First-principles data

ferroelectric lithium metaniobate in R3c, Se substituting for O / r²SCAN (remark: this charge state isn't settled) / closest selenium–lithium distance, charge state -1: 2.26 Å / Se displacement from the ideal lattice site, charge state -1: 0.44 Å